Calculated properties

interstitial H in a non-crystalline In-Ga-Zn mixed oxide (In:Ga:Zn = 4:1:1 by moles of metal) by HSE06 (relaxed in HSE06) (remark: a learned potential made the glass; not checked against measurements; the RPA puts such levels lower in energy; some of its traps are shallow in r2SCAN, and may ionise in a larger cell) => standard deviation of the (+1/-1) charge transition level over sites, after any downhill hop in each charge state 0.22 eV
($\bar{1}$11) facet of monoclinic HfO$_2$, bare before replacement of O by 2 Br at 3.1 nm⁻², recoil ejection of Hf from the surface, kick along the outward normal to Hf, 5 Hf-O and 2 Hf-Br bonds to the surface, 2.43 Å below the highest atom, 1.31 nm² cell at 0 K by RPBE on r²SCAN geometries (remark: not checked against measurements) => energy to remove a neutral Hf atom to infinity without relaxation 20.78 eV
OsAl (Pm-3m), Ag on Al's site, rich limits set by the pure elements or spontaneous vacancies, ignoring other compounds by optB86b-vdW on r²SCAN geometries (remark: not checked against measurements) => solution energy of Ag under Os-rich conditions, relative to bulk Ag 2.63 eV, solution energy of Ag under Al-rich conditions, relative to bulk Ag 3.37 eV
single Cu adatom on Pb-substituted Al(111) (Pb in 1/4 of the top layer) by transition-state theory on RPBE with r²SCAN+rVV10's prefactor (remark: not checked against measurements; the adatom is metastable, as it's lower once it enters or rearranges the surface; the added element's arrangement is assumed; the prefactor is assumed, and may be tenfold off) => single-path rate of place exchange between adatom and surface atom at 25 °C 78000 s⁻¹, single-path rate of place exchange between adatom and surface atom at 100 °C 2.7e+06 s⁻¹, single-path rate of place exchange between adatom and surface atom at 250 °C 1.6e+08 s⁻¹, single-path rate of place exchange between adatom and surface atom at 400 °C 1.5e+09 s⁻¹
a-In–Ga–Zn–O with cation ratio In:Ga:Zn = 5:1:3, Zn atom (bonded to 4 O; 3.68 Å from the defect) at an O vacancy holding one H (charge -1; as H on metal; the missing O was bonded to 2 In, 1 Ga and 1 Zn; nearest metals Ga at 1.8 Å, In at 2.1 Å, In at 2.2 Å, Zn at 2.2 Å and In at 3.5 Å) by HSE06 on r²SCAN geometries (remark: such values missed their lab check; a learned potential made the glass; it may ionize in a larger cell; metals trap two of the electrons, and in HSE06 such forms are almost never as stable as charge +1) => ⁶⁷Zn C_Q 17.0 MHz
cubic boron monoarsenide, diffusion of interstitial K, path: the lowest for long-range travel, charge +1 by GGA-PBEsol (remark: not checked against measurements) => minimum eigenvalue of ΔP$_{ij}$ = P$_{ij}$(saddle) − ⟨P$_{ij}$(ground state)⟩, averaged over orientations, P being the elastic dipole tensor (positive for expansion) -10.3 eV, middle eigenvalue of ΔP = P$_{saddle}$ − ⟨P$_{ground}$ state⟩, with ⟨ ⟩ the average over orientations (positive for lattice expansion) -5.3 eV, ΔP$_{max}$, largest principal elastic dipole of the transition state after subtracting the orientation-averaged ground-state dipole (positive for dilatation of the crystal) 18.3 eV
otherwise H-covered Si(110), reaction SnH4(g) → SnH3* + H* (dissociative adsorption) at two top atoms that face each other across a trough (bare Si and bare Si), 1.25 nm² cell by rev-vdW-DF2//r²SCAN+rVV10 (remark: not checked against measurements) => binding energy before reaction (negative if bound) -0.21 eV, reaction energy relative to the separated reactants -2.66 eV
layer of atomic O on the Mo/Si-terminated tetragonal MoSi2(110) surface, O coverage of 5.6 atoms/nm² by rev-vdW-DF2 (remark: this method missed its lab check on pure metals) => ⟨E$_{ads}$⟩ per O, reference H$_2$O(g) − H$_2$(g), negative if exothermic -0.95 eV
CuInP2S6-type monolayer of AgLaP2Se6, undisplaced configuration, polar-phase lattice constants by r²SCAN+rVV10 (remark: not checked against measurements) => relative energy with respect to the polar structure 110.17 meV per 10-atom cell
amorphous Al$_2$O$_3$ on an amorphous InGaZn$_4$O$_7$ substrate, In atom (bonded to 6 O at 2.13 to 2.31 Å; bonded to the added O; 0.7 Å into the amorphous InGaZn4O7 from the interface) at interstitial O (charge 0; 1.4 Å into the amorphous Al2O3 from the interface) in a stack by PBEsol ΔSCF on HSE06 geometries (remark: atoms' shifts narrowly missed their lab check; one small model of the interface; includes a wider rearrangement of the stack; atoms move off their sites) => In 3d chemical shift from the average binding energy in the bulk-like region of the amorphous InGaZn$_4$O$_7$ in the absence of the defect 0.33 eV, initial-state contribution to the In 3d core-level shift relative to the mean line position inside defect-free amorphous InGaZn$_4$O$_7$ 0.24 eV, core-hole relaxation contribution to the In 3d chemical shift vs. the defect-free a-InGaZn$_4$O$_7$ interior average 0.09 eV
α-quartz SiO2 (P3221), N on O's site next to interstitial Na, charge -1, spin 1/2, about C1 symmetry, nucleus: O with 2 Si at 1.63 Å, 4.08 Å from the atom with the most spin by HSE06 hybrid DFT (remark: this charge is never the stable one) => ¹⁷O A-tensor eigenvalue of smallest magnitude -10.3 MHz, ¹⁷O HFC principal value A$_{ii}$ (second largest in magnitude) -10.3 MHz, ¹⁷O principal hyperfine coupling constant (largest in magnitude) -12.7 MHz, core contribution to the ¹⁷O Fermi contact term 0.28 MHz
S-doped Ge (Fd-3m, 6.8×10²⁰ cm⁻³, 1.56 at.% substitutional S), periodic dopants in charge state q = 0, undoped lattice parameters from r2SCAN, w/o SOC, CB edge taken as E$_c$(L) by LAK on r²SCAN geometries (remark: not checked against measurements; its carriers are neither clearly free nor bound) => undoped-host Γ-valley offset E$_Γ$ − E$_c$ 0.032 eV, energy of the conduction-band valley 0.81 of the way from the zone centre to X in the undoped crystal, measured from the conduction-band edge 0.301 eV